DFT results

1. AgTlTe [#129]: DFT-HSE06 (remark: doubtful: it includes the strain energy of another functional's geometry) energy relative to the Pnma phase 0.45 meV atom⁻¹
2. rutile tin dioxide [#136]: r²SCAN+D3(BJ)-ATM energy relative to the Pnma phase -167.2 meV atom⁻¹